Calculated properties

According to RPBE//rev-vdW-DF2, SiH3SiHSiH3 adsorbed on Si-terminated CoSi2(111) precovered with 1.3 iPr-amd per nm² (1.49 nm² cell, iPr-amd: N,N'-diisopropylacetamidinate) (remark: the same calculation in rev-vdW-DF2 missed its lab check on clean surfaces; an adsorbed state may be short-lived) has an E_form using SiH4 gas and H2 gas as references of 1.13 eV.
According to r²SCAN, interstitial oxygen near the interface of SiO2 with Si0.5Ge0.5(001) pseudomorphically strained to Si (0.8 Å into the Si0.5Ge0.5 from interface 2, bonded to 2 Si at charge 0, bonded to 2 Si at charge -2, Fermi level at the VBM of Si0.5Ge0.5, against O2 molecules) (remark: one site in one model; the defect moves or rebonds away from this site; its depth differs with its charge; not checked against measurements) has an E_f (q = -1) of -1.64 eV and an E_f (q = -2) of -1.14 eV.
At the r²SCAN+rVV10//rev-vdW-DF2 level, MeCp-precovered Ir(111) (1.9 ligands/nm²) with adsorbed CH3O (1.61 nm² cell) (remark: the same calculation in rev-vdW-DF2 missed its lab check on clean surfaces) shows a formation energy taking CH4(g), H2O(g) and H2(g) as reference states of 1.12 eV.
According to r²SCAN, Al on the Ga sublattice near the interface of an Al0.25Ga0.75N film pseudomorphic to GaN(0001) (3.6 Å into the GaN from interface 1, the Ga face, (0001), of GaN against Al0.25Ga0.75N, at a site bonded to 4 N, Fermi level at the VBM of GaN, against fcc Al and α-Ga) (remark: one site in one model; not checked against measurements) has an E_f (q = 0) of -1.92 eV.
At the RPBE//rev-vdW-DF2 level, SiH2Cl adsorbed at 4.8 CH3 nm⁻² precoverage on the Si-terminated tetragonal WSi2(112) surface (1.24 nm² cell) (remark: the same calculation in rev-vdW-DF2 missed its lab check on clean surfaces; the surface itself rearranges; the layer rearranges into a higher form than its reference, and a lower one may exist) shows a formation energy taking SiH4(g), HCl(g) and H2(g) as reference states of 0.36 eV and an adsorption energy relative to that on the clean surface (positive = destabilized) of 1.57 eV.
At the rev-vdW-DF2 level, dmap adsorbed on Al/Cu-terminated η2-CuAl(001) (axes b < c < a) (dmap: 1-dimethylamino-2-propoxide) (remark: this method missed its lab check) shows a formation energy with CH4(g), H2O(g), NH3(g) and H2(g) as reference species of 2.14 eV.
At the RPBE//rev-vdW-DF2 level, atomically adsorbed hydrogen on CH3-covered NiSi2(111) (Si-terminated, initial CH3 coverage 3.5/nm²) (1.15 nm² cell) (remark: the same calculation in rev-vdW-DF2 missed its lab check on clean surfaces) shows an energy of formation from H2(g) of -0.21 eV and an adsorption energy relative to that on the clean surface (positive = destabilized) of 0.01 eV.
According to optB88-vdW//rev-vdW-DF2, atomic H adsorbed on Al/Co-terminated CoAl(110) precovered with 6.6 CO per nm² (0.91 nm² cell) (remark: the same calculation in rev-vdW-DF2 missed its lab check on clean surfaces) has an energy of formation from H2(g) of -0.33 eV and an adsorption energy relative to that on the clean surface (positive = destabilized) of 0.35 eV.
According to RPBE//rev-vdW-DF2, SiI2OH on Si-terminated Mo5Si3(110) (remark: the same calculation in rev-vdW-DF2 missed its lab check; some starts fell apart, so it may be short-lived) has a formation energy with H2O(g), SiH4(g), HI(g) and H2(g) as reference species of -2.31 eV.
According to HISS, interstitial hydrogen near the interface between SiO2 and Ge(001) (7.2 Å into the Ge from interface 2, bonded to 2 Ge at charge +1, bonded to 1 Ge at charge -1, Fermi level at the VBM of Ge, against H2 molecules) (remark: one site in one model; not checked against measurements) has an E_f (q = +1) of 1.10 eV, an E_f (q = 0) of 1.74 eV and an E_f (q = -1) of 2.28 eV.
According to r²SCAN+rVV10//rev-vdW-DF2, Zr(cyclo[C(CH3)CHCCHCH])(MeCp) adsorbed on Al-terminated D023-ZrAl3(110) (remark: the same calculation in rev-vdW-DF2 missed its lab check; an adsorbate's ring lies on the surface, and has nearly left its metal) has a formation energy E_f with respect to solid zirconium and gaseous CH4 and H2 of 10.91 eV.
At the HSE level, Cl_i defect in amorphous Ga-Zn oxide, cation ratio Ga:Zn = 1:1 (mean over sites, Fermi level at the conduction band minimum, against ½Cl2) (remark: a learned potential made the glass; not checked against measurements) shows an E_f (q = -1) of -1.35 eV.
According to r²SCAN, oxygen interstitial close to the amorphous SiO2/amorphous InGaZnO4 interface (5.1 Å into the amorphous InGaZnO4 from interface 1, bonded to 1 O at charge +2, bonded to 1 Ga + 1 In + 1 Zn at charge 0, Fermi level at the VBM of amorphous InGaZnO4, against O2 molecules) (remark: one site in one model; includes a wider rearrangement of the stack; its depth differs with its charge; not checked against measurements) has an E_f (q = +1) of 0.64 eV.
According to optB88-vdW//rev-vdW-DF2, atomic H adsorbed on Al/Ni-terminated NiAl(110) precovered with 4.9 Al(CH3) per nm² (1.64 nm² cell) (remark: the same calculation in rev-vdW-DF2 missed its lab check on clean surfaces) has an energy of formation from H2(g) of -0.15 eV.
At the HSE level, interstitial H near the interface of SiO2 on relaxed Si0.75Ge0.25(001) (5.8 Å into the amorphous SiO2 from interface 2, bonded to 1 O at charge +1, bonded to 1 Si at charge -1, Fermi level at the VBM of Si0.75Ge0.25, against H2 molecules) (remark: one site in one model; not checked against measurements) shows an E_f (q = 0) of 2.41 eV.
At the optB88-vdW//rev-vdW-DF2 level, CHCHCHCHCHC on Al/Ru-terminated RuAl(110) (remark: the same calculation in rev-vdW-DF2 missed its lab check) shows an E_form using CH4 gas and H2 gas as references of 5.69 eV.
According to HISS, nitrogen interstitial close to the amorphous HfO2/amorphous In3GaZn2O8 interface (0.6 Å into the amorphous In3GaZn2O8 from interface 2, bonded to 2 O at charge +3, bonded to 2 Hf + 1 In + 1 O at charge -1, Fermi level at the VBM of amorphous In3GaZn2O8, against N2 molecules) (remark: one site in one model; includes a wider rearrangement of the stack; not checked against measurements) has an E_f (q = 0) of 3.65 eV and an E_f (q = -1) of 6.82 eV.
According to r²SCAN, V_Si near the interface of HfO2/SiO2 on Si0.75Ge0.25(001) strained to Si (1.6 Å into the Si0.75Ge0.25 from interface 4, the lower (001) face of Si0.75Ge0.25 against SiO2, at a site bonded to 4 Si, Fermi level at the VBM of Si0.75Ge0.25, against Si) (remark: one site in one model; the defect moves or rebonds away from this site; includes a wider rearrangement of the stack; not checked against measurements) has an E_f (q = +1) of 3.09 eV.
At the HSE level, H interstitial (H_i) near the interface, m-ZrO2(001) on a-SiO2 (0.4 Å into the amorphous SiO2 from interface 1, bonded to 1 O at charge +1, bonded to 2 Zr at charge -1, Fermi level at the VBM of monoclinic ZrO2, against H2 molecules) (remark: one site in one model; not checked against measurements) shows an E_f (q = +1) of -3.76 eV.
According to r²SCAN, In_Hf point defect close to the interface of amorphous HfO2 on amorphous InGa3Zn2O8 (5.7 Å into the amorphous HfO2 from interface 2, at a site bonded to 7 O, Fermi level at the VBM of amorphous InGa3Zn2O8, against tetragonal In and hcp Hf) (remark: one site in one model; not checked against measurements) has an E_f (q = 0) of 7.91 eV.
According to r²SCAN, O-vacancy defect near the interface between Al2O3 and Ge(001) (6.0 Å into the amorphous Al2O3 from interface 1, the upper (001) face of Ge against Al2O3, at a site bonded to 3 Al, Fermi level at the VBM of Ge, against O2 molecules) (remark: one site in one model; includes a wider rearrangement of the stack; not checked against measurements) has an E_f (q = +1) of 5.73 eV and an E_f (q = 0) of 6.88 eV.
At the HISS level, missing N atom near the interface of a SiO2 film on GaN(1-100) (1.7 Å into the GaN from interface 1, at a site bonded to 4 Ga, Fermi level at the VBM of GaN, against N2 molecules) (remark: one site in one model; the defect moves or rebonds away from this site; not checked against measurements) shows an E_f (q = +1) of -0.51 eV.
At the rev-vdW-DF2 level, incoming Al atom adsorbed on Rh(111) with 11.9 Al per nm² already on the surface (1.01 nm² cell) (remark: this method missed its lab check on clean surfaces; the surface itself rearranges; the layer rearranges into a higher form than its reference, and a lower one may exist; the search may have missed a lower arrangement of the layer) shows a formation energy, Al(s) reference of -0.62 eV and an adsorption energy relative to that on the clean surface (positive = destabilized) of 0.49 eV.
According to RPBE//rev-vdW-DF2, atomic N adsorbed on Sc/Si-terminated ScSi(010) (axes c < a < b) (remark: the same calculation in rev-vdW-DF2 missed its lab check; a site beneath the surface is lower) has an E_form using NH3 gas and H2 gas as references of 0.30 eV.
At the r²SCAN level, interstitial carbon near the 4H-SiC(0001)/Al2O3 interface (2.8 Å into the amorphous Al2O3 from interface 1, the Si face, (0001), of 4H-SiC against Al2O3, bonded to 1 Al + 2 O at charge +2, bonded to 2 Al + 1 H + 1 O at charge -2, Fermi level at the VBM of 4H-SiC, against graphite) (remark: one site in one model; its rebonding leaves an atom further out short of a bond; the defect moves or rebonds away from this site; not checked against measurements) shows an E_f (q = 0) of 4.08 eV, an E_f (q = -1) of 5.42 eV and an E_f (q = -2) of 7.86 eV.
At the r²SCAN level, N_O point defect close to the interface of amorphous Al2O3 on amorphous InGaZnO4 (2.6 Å into the amorphous Al2O3 from interface 2, at a site bonded to 2 Al, Fermi level at the VBM of amorphous InGaZnO4, against N2 molecules and O2 molecules) (remark: one site in one model; not converged with the cell's size; its depth differs with its charge; not checked against measurements) shows an E_f (q = +2) of 3.87 eV.
At the HISS level, an O vacancy near the o-Hf0.5Zr0.5O2(100)/a-Al2O3 interface (3.4 Å into the amorphous Al2O3 from interface 1, at a site bonded to 3 Al, Fermi level at the VBM of orthorhombic Hf0.5Zr0.5O2, against O2 molecules) (remark: one site in one model; not checked against measurements) shows an E_f (q = +1) of 1.77 eV and an E_f (q = 0) of 6.45 eV.
According to optB88-vdW//rev-vdW-DF2, the CH3C–NiSi(010) adsorption system (nickel/silicon surface termination, Miller indices in the b < a < c setting) (remark: the same calculation in rev-vdW-DF2 missed its lab check) has an E_form using CH4 gas and H2 gas as references of 1.42 eV.
At the DD-PBE0 level, F_i defect in amorphous Ga-Zn oxide, cation ratio Ga:Zn = 1:2 (at a site where it rests at charge -1 as a fluoride ion, with F bonded to Ga at 1.92 Å, Zn at 2.25 Å, Zn at 2.31 Å, Fermi level at the conduction band minimum, against ½F2) (remark: a learned potential made the glass; not checked against measurements; one site in one model; includes a lasting rearrangement of the glass) shows an E_f (q = -1) of -3.66 eV.
According to HISS, interstitial O near the interface of Al2O3 on cation-terminated In0.5Ga0.5As(001) (3.0 Å into the In0.5Ga0.5As from interface 2, the lower cation-terminated (001) face of In0.5Ga0.5As against Al2O3, bonded to 1 As + 1 Ga at charge 0, bonded to 2 Al + 1 Ga at charge -2, Fermi level at the VBM of In0.5Ga0.5As, against O2 molecules) (remark: one site in one model; its depth differs with its charge; not checked against measurements) has an E_f (q = -2) of 0.76 eV.
At the HISS level, a missing arsenic atom near the interface of Al0.25Ga0.75As coherently grown on GaAs(001) (5.0 Å into the Al0.25Ga0.75As from interface 1, at a site bonded to 1 Al + 3 Ga, Fermi level at the VBM of GaAs, against grey As) (remark: one site in one model; includes a wider rearrangement of the stack; not converged with the cell's size; not checked against measurements) shows an E_f (q = -2) of 6.74 eV.
According to HISS, an O vacancy near the o-HfO2(100)/a-Al2O3 interface (1.0 Å into the amorphous Al2O3 from interface 2, at a site bonded to 2 Al + 1 Hf, Fermi level at the VBM of orthorhombic HfO2, against O2 molecules) (remark: one site in one model; a lower structure may be missing; not checked against measurements) has an E_f (q = +2) of -1.74 eV.